Formula; Symmetry; Case; Functional; Remark; ⁶⁹Ga isotropic hyperfine coupling [MHz]; ⁶⁹Ga anisotropic hyperfine parameter b (A∥ = a + 2b) [MHz]
wurtzite GaN; P63mc; Sn on Ga's site next to a vacancy of Ga, charge +1, spin 3/2, about Cs symmetry, nucleus: Ga with 4 N at 1.93 to 1.95 Å, 1.93 Å from the atom with the most spin, mean of 2 alike, the higher in isotropic coupling's size of 2 such; DD-PBE0 on HSE06 geometries; "the ground state is unsure; the isotropic part lacks core polarization"; -33.7; -0.35
β-Ga2O3; C2/m; Cl on O's site next to Li on Ga's site, charge +1, spin 1, on the Ga site with 4 O at a mean 1.84 Å and the O site with 3 Ga at a mean 1.91 Å, about Cs symmetry, nucleus: Ga with 4 O at 1.81 to 1.86 Å, 3.26 Å from the atom with the most spin; PBEsol on HSE06 geometries; the isotropic part lacks core polarization; -26.1; 0.64